Compound; Space group; Case; Theory; Intragranular κ_lat along the a axis (grain size 100 nm) [W/(m K)]; Intragranular κ_lat along the b axis (grain size 100 nm) [W/(m K)]; c-axis κ_ph within one 100 nm crystallite [W/(m K)]
Pt2VS6; P-1, No. 2; at 300 K; r²SCAN+rVV10; 0.59; 2.7; 1.7
La2GeO4(CO3); P-1; at 600 K; DFT-r2SCAN; 1.4; 1.2; 1.2
ZnCrP2O7; P-1, No. 2; at 300 K; r²SCAN+U; 2.3; 3.0; 1.9
CaAsP2; P-1, No. 2; at 300 K; DFT-r2SCAN; 3.4; 2.0; 3.4
BaAu2GeS4; C2221; at 300 K; DFT-r2SCAN; 1.4; 0.45; 0.45
SrAs2O6; P63/mcm; at 600 K; DFT-r2SCAN; 7.0; 7.0; 2.8
cesium uranate; I4/mmm, No. 139; at 300 K; DFT-r2SCAN; 4.2; 4.2; 0.96
lanthanum fluorosulfide; P6_3/mmc, No. 194; at 600 K; DFT-r2SCAN; 2.0; 2.0; 1.5
Ga5As3S3; Pmm2; at 600 K; DFT-r2SCAN; 5.5; 2.0; 2.9
Mg2P2Se6; R-3; at 300 K; r²SCAN+rVV10; 4.2; 4.2; 0.63
LaGaOS2; Pca21; at 600 K; DFT-r2SCAN; 2.2; 0.93; 2.7
Mg2SeS; P3m1, No. 156; at 300 K; DFT-r2SCAN; 12; 12; 7.3